DFT results

HgZnSTe (Pmm2), Al substituting for Zn, 1 in 8 by PBE => substitution energy 0.06 eV
SnGeO2, 2D form by PBEsol => ionization potential 5.52 eV
AlB3N4, sheet by PET-OMAD-S (machine-learned potential) (remark: doubtful: the cell and its end members may not have kept one structure) => energy of mixing from BN and AlN as such sheets 254.3 meV/atom
GeC (P-6m2) by HSE06 => calculated widest gap near the Fermi level 1.243 eV, calculated gap between filled and empty levels 1.243 eV
4H-SnS2 (#186), 2D form, 1L by SevenNet-l3i5+D3(BJ) (machine-learned potential) => cleavage energy 0.33 J/m2
In3P2Sb (Imm2) by PBEsol => volume 28.2 Å³/atom
Hg3Bi2S2Cl8 (#12), lead substitutional on bismuth, with 16.7% lead by LDA => net spin moment of the cell 0.993 μB, largest spin moment on one atom 0.166 μB
Na2Li (P-3m1) by PET-MAD-S 1.6 (machine-learned potential) => formation energy 0.04 eV/atom
ThRu2Ge2 (100) (#139), 4.2-Å-thick slab by r2SCAN+D3(BJ)+SOC (remark: doubtful: it includes the strain energy of another functional's geometry) => surface energy 2.05 J/m2
VGeO4 (Cmmm), (100) surface, 6.3 Å film by PBEsol => magnetic moment 0.17 μB/atom
Si3Ge (P-4m2) by PBE0 => calculated band gap 1.61 eV
CaF2, (111) thin film, ~13 Å thick, outermost F replaced by H by HSE06@PBE => electron affinity 1.13 eV
lacunar spinel GaTa4Se8 by PBEsol (remark: doubtful) => density of states within about 0.4 eV of the Fermi level 0.405 states/eV per atom
GeSi3O8 (#10) by SevenNet-0 (machine-learned potential) => volume 8.4 Å³/atom
Fe2CoO3 (I4/mmm), (001) surface, 6.3 Å film by PBE => density of states within about 0.2 eV of the Fermi level 0.843 states/eV per atom, spin polarisation near the Fermi level -98.84 %, largest spin moment on one atom 3.697 μB
InGaZnO4 (#160) by HSE06@PBE => calculated widest gap near the Fermi level 3.085 eV, calculated gap between filled and empty levels 3.085 eV [experiment: InGaZnO4 (phase not stated): band gap 3.4 eV]